HSE06 + one-dimensional multiphonon theory run on alpha-aluminum oxide (space group R-3c), Au at an interstitial site (Au_i), total magnetic moment 1 μB for q = 0 and 0 μB for q = -1 (remark: one charge is never the lowest (negative U); one vibration describes it poorly; depends on where the coupling is taken; such values missed their lab check badly, and real capture can be far faster) finished: direct multiphonon electron capture cross-section at 300 K, charge state 0 = 4.9e-17 cm², direct multiphonon electron capture cross-section at 150 K, charge state 0 = 4.1e-17 cm², direct multiphonon electron capture cross-section at 450 K, charge state 0 = 8.1e-17 cm², direct multiphonon electron capture coefficient at 300 K for the defect in charge state 0 = 9.3e-10 cm³/s, local Arrhenius activation energy of the electron-capture cross-section σ_n at about 300 K, trap charge 0 before capture = 0.02 eV
r2SCAN + one-dimensional multiphonon theory with HSE06 coupling run on wurtzite zinc oxide, substitutional Pd on the Zn site (Pd_Zn), total magnetic moment 2 μB for q = 0 and 1 μB for q = -1 (remark: one charge would lose its carrier to a band; such values missed their lab check badly, and real capture can be far faster) finished: direct multiphonon electron capture cross-section at 300 K, charge state 0 = 4.1e-22 cm²
HSE06 + one-dimensional multiphonon theory run on 4H-silicon carbide, substitutional Be on the C site (Be_C), at the k site of the C sublattice, magnetization 0 μB (charge state +2) and 1 μB (charge state +1), metastable geometry in charge state +1 (remark: it has rearranged away from the named sites; one charge is never the lowest (negative U); from an extrapolated curve; other routes probably dominate; such values missed their lab check badly, and real capture can be far faster) finished: direct multiphonon electron capture cross-section at 300 K, charge state +2 = 1.7e-20 cm², direct multiphonon electron capture cross-section at 150 K, charge state +2 = 1.1e-20 cm², direct multiphonon electron capture cross-section at 450 K, charge state +2 = 4.3e-20 cm², direct multiphonon electron capture coefficient at 300 K for the defect in charge state +2 = 3.4e-13 cm³/s, local Arrhenius activation energy of the electron-capture cross-section σ_n at about 300 K, trap charge +2 before capture = 0.04 eV
r2SCAN + one-dimensional multiphonon theory with HSE06 coupling run on monoclinic HfO2 (space group P21/c), vanadium (V, which isn't a vacancy) on Hf's site, net spin 2 μB at charge -1 and 3 μB at charge -2 (remark: from an extrapolated curve; other routes probably dominate; such values missed their lab check badly, and real capture can be far faster) finished: direct multiphonon electron capture cross-section at 300 K, charge state -1 = 6.3e-19 cm²
DD-r2SCAN + one-dimensional multiphonon theory with HSE06 coupling run on bixbyite indium(III) oxide (space group Ia-3), substitutional Cr on the In site (Cr_In), on In bonded to 6 O at 2.19 Å on average, magnetization 2 μB per cell at charge +1 and 3 μB per cell at charge 0, not the lowest-energy form at charge 0 (remark: the host also self-traps holes; such values missed their lab check badly, and real capture can be far faster) finished: σ_p (direct multiphonon, 300 K, q = 0) = 1.6e-16 cm²
r2SCAN + one-dimensional multiphonon theory with HSE06 coupling run on InGaZnO4 (IGZO) (space group P2/m), substitutional P on the O site (P_O), ordered-cation cell, O site, neighbours 2 Ga + 2 Zn, d_avg = 2.03 Å, M = 1 μB (q = 0), M = 0 μB (q = -1), metastable at q = -1 (remark: one charge is never the lowest (negative U); other routes probably dominate; such values missed their lab check badly, and real capture can be far faster) finished: σ_p (direct multiphonon, 300 K, q = -1) = 8.2e-17 cm²
r2SCAN + one-dimensional multiphonon theory with HSE06 coupling run on wurtzite gallium nitride (space group P6_3mc), Ru at an interstitial site (Ru_i), spin magnetic moments of 1 and 0 μB in charge states +1 and 0, respectively, metastable in charge state +1 (remark: one charge is never the lowest (negative U); the spin is unsure; other routes probably dominate; such values missed their lab check badly, and real capture can be far faster) finished: direct multiphonon electron capture cross-section at 300 K, charge state +1 = 7.9e-15 cm², σ_p (direct multiphonon, 300 K, q = 0) = 6.1e-23 cm²
HISS + one-dimensional multiphonon theory with HSE06 coupling run on alpha-quartz SiO2 (space group P3221), Fe on Si's site, net spin 3 μB at charge +1 and 4 μB at charge 0 (remark: such values missed their lab check badly, and real capture can be far faster) finished: σ_p (direct multiphonon, 300 K, q = 0) = 2.4e-15 cm²
HISS + one-dimensional multiphonon theory with HSE06 coupling run on diamond cubic silicon, B at an interstitial site (B_i), total magnetic moment 0 μB for q = +1 and 1 μB for q = 0 (remark: one charge is never the lowest (negative U); the carrier changes its orbital on the way; such values missed their lab check badly, and real capture can be far faster) finished: σ_p (direct multiphonon, 300 K, q = 0) = 3.8e-18 cm²
HISS + one-dimensional multiphonon theory with HSE06 coupling run on β-Si3N4 (space group P63/m), vacancy of Si, net spin 2 μB at charge 0 and 1 μB at charge -1 (remark: near or past the s-wave limit, so it only shows fast capture; such values missed their lab check badly, and real capture can be far faster) finished: σ_p (direct multiphonon, 300 K, q = -1) = 2.7e-14 cm²
r2SCAN + one-dimensional multiphonon theory with HSE06 coupling run on beta-gallium(III) oxide (space group C2/m), Ga monovacancy (V_Ga), on Ga bonded to 4 O at 1.84 Å on average, magnetization 1 μB per cell at charge -2 and 0 μB per cell at charge -3, not the lowest-energy form at charge -3 (remark: one charge is never the lowest (negative U); the host also self-traps holes; from an extrapolated curve; other routes probably dominate; near or past the s-wave limit, so it only shows fast capture; such values missed their lab check badly, and real capture can be far faster) finished: σ_p (direct multiphonon, 300 K, q = -3) = 1.2e-14 cm²
HISS + one-dimensional multiphonon theory with HSE06 coupling run on zinc-blende SiGe, C at an interstitial site (C_i), chemically ordered alloy, total spin moment of 1 μ_B in the +1 charge state and 0 μ_B in the 0 charge state (remark: other routes probably dominate; such values missed their lab check badly, and real capture can be far faster) finished: direct multiphonon electron capture cross-section at 300 K, charge state +1 = 8.4e-24 cm²
r2SCAN + one-dimensional multiphonon theory with HSE06 coupling run on m-zirconium dioxide, F at an interstitial site (F_i), spin magnetic moments of 1 and 0 μB in charge states 0 and -1, respectively, metastable in charge state 0 (remark: the host also self-traps holes; from an extrapolated curve; near or past the s-wave limit, so it only shows fast capture; such values missed their lab check badly, and real capture can be far faster) finished: σ_p (direct multiphonon, 300 K, q = -1) = 6.6e-15 cm²